HSE06 predicts that the point defect Rh_{Mg} in huanzalaite (magnesium tungstate) (sublattice concentration 1/4) (remark: doubtful) has a computed widest gap near the Fermi level of 1.174 eV. When undoped MgWO4 (wolframite, P2/c) is measured, the band gap is 4.06 eV (direct, optical absorption).
BLYP predicts that Sn substituting for Ga (4-fold site) in Sr2Pt4Ga3Bi in C222 (1 in 9) has a density of states within about 0.4 eV of the Fermi level of 0.422 states/eV per atom.
PBEsol gives the point defect Ru_{Fe} (site 1 of 2) in hexagonal iron aluminum germanide Fe6AlGe in P-6m2 (sublattice concentration 1/18) a density of states within about 0.4 eV of the Fermi level of 0.881 states/eV per atom, a spin polarisation near the Fermi level of -14.50 %, a net spin moment of the cell of 35.57 μB and a largest spin moment on one atom of 2.169 μB.
optPBE-vdW predicts that the neutral point defect V_{Hf} in tetragonal intermetallic HfGaAl2 in I4/mmm (36-atom supercell) has a density of states within about 0.4 eV of the Fermi level of 0.355 states/eV per atom.
optB88-vdW predicts that lithium niobite (LiNbO2) has a computed widest gap near the Fermi level of 1.655 eV and a computed gap between filled and empty levels of 1.655 eV.
HSE06 predicts that orthorhombic intermetallic La4PtNiPd2 in Pmm2 has a formation energy of -0.88 eV per atom.
r2SCAN predicts that trigonal radium gallium arsenide RaGaAs in P3m1 has a hole mass (harmonic mean over directions) of 0.333 m_e.
LDA predicts that the point defect Al_{W} in rhombohedral barium tungsten oxide Ba3W2O9 in R-3c (sublattice concentration 1/4) has a computed widest gap near the Fermi level of 2.941 eV and a computed gap between filled and empty levels of 0.248 eV.
SevenNet-0 (machine-learned potential) gives Sc2Si2O7 in P21/c a formation energy of -3.20 eV per atom.
HISS gives the (100) surface plane of tetragonal AgLaOSe in P4/nmm (8.2 Å thin film) (remark: doubtful: it includes the strain energy of another functional's geometry) a surface energy of 0.86 J/m².
HISS predicts that the neutral point defect Vac_{Ga} in hexagonal intermetallic VNiGa in P6_3/mmc (36-atom supercell) has a density of states within about 0.4 eV of the Fermi level of 0.434 states/eV per atom.
PBEsol predicts that cubic yttrium indium nitride Y6In2N in Fm-3m (remark: doubtful) has a density of states within about 0.4 eV of the Fermi level of 0.708 states/eV per atom.